DFT results

[r2SCAN+U] MnFeF5 (#15): net moment = 0.00 μB/atom